Simulation summary

## 4H-SiC (P63mc) with S on 6.25% of the Si sites (3.0×10²¹ cm⁻³), periodic array of neutral dopants, site beside 4 C (quasi-cubic), at the undoped r2SCAN lattice, site symmetry m, no spin-orbit coupling
r²SCAN results
remark: not checked against measurements
shift upon doping of the 4th-lowest conduction-band-edge sublevel: 0.230 eV
spectral weight of the fourth-lowest level into which the conduction band edge splits: 12 %